DFT results

LAK + Boltzmann transport run on fcc Cu(111) with one adsorbed H atom per cell, 89 Å² surface cell (remark: the same calculation in r2SCAN missed its lab check) finished: diffuse scattering fraction 1 - p (0 for specular scattering) = 0.379, Δρ·d per surface, thick-film limit = 4.45 μΩ cm nm, σ_diff per defect = 15.6 Å², Δ(ρt)/n_d with n_d in nm⁻² (clean surface as reference) = 1.83 μΩ cm nm
PBEsol + Boltzmann transport run on CsCl-type NiAl(110) with an ordered adlayer of one O atom per primitive surface cell, primitive 2D unit cell of the surface (remark: the same calculation in r2SCAN missed its lab check on pure metals; the layer's order was imposed; the layer has no moiré or disorder to scatter from) finished: diffuse scattering fraction 1 - p (0 for specular scattering) = 0.810, resistivity size-effect coefficient per surface, Δρ × t, thick-film limit, average over current directions = 11.15 μΩ cm nm, surface-scattering contribution to the resistivity–thickness product per surface, thick-film limit, current along [001] = 6.00 μΩ cm nm, surface-scattering contribution to the resistivity–thickness product per surface, thick-film limit, current along [1-10] = 16.27 μΩ cm nm
PBEsol + SOC + Boltzmann transport run on P-3m1 Pt2Al3(01-12) with 8.0 O atoms per nm², deposited at random and annealed, arithmetic mean, n = 2 samples, simulation cell 151 Å² in area (remark: the same calculation in r2SCAN missed its lab check on pure metals) finished: diffuse scattering fraction 1 - p (0 for specular scattering) = 0.847, resistivity size-effect coefficient per surface, Δρ × t, thick-film limit, average over current directions = 25.30 μΩ cm nm, surface-scattering contribution to the resistivity–thickness product per surface, thick-film limit, current along [2-1-10] = 20.20 μΩ cm nm, surface-scattering contribution to the resistivity–thickness product per surface, thick-film limit, current along [01-1-1] = 30.41 μΩ cm nm
LAK + Boltzmann transport run on bcc W(100) with one adsorbed Ta atom per cell, 161 Å² surface cell (remark: the same calculation in r2SCAN missed its lab check; the bare face reconstructs in this cell) finished: diffuse scattering fraction 1 - p (0 for specular scattering) = 0.651, Δρ·d per surface, thick-film limit = 14.92 μΩ cm nm, σ_diff per defect = 46.5 Å², Δ(ρt)/n_d with n_d in nm⁻² (clean surface as reference) = 10.66 μΩ cm nm